DFT results

Cu₃Ni (space group #123), (110) slab, 8.8 Å thick film by DFT-HSE06 (remark: doubtful: it includes the strain energy of another functional's geometry) => surface energy per unit area 1.6 J/m^2
Au₂Mg₄Ca (space group #136), (001) slab, 11.1 Å thick film by PET-MAD-S 1.6 (machine-learned potential) => surface energy per unit area 0.9 J/m^2
YB₂C₂ (space group #140), (101) slab, 6.4 Å thick film by DFT-PBEsol => surface energy per unit area 1.9 J/m^2
IrTaCa (space group #129), (101) slab, 7.5 Å thick film by optPBE-vdW (remark: doubtful: it includes the strain energy of another functional's geometry) => surface energy per unit area 1.6 J/m^2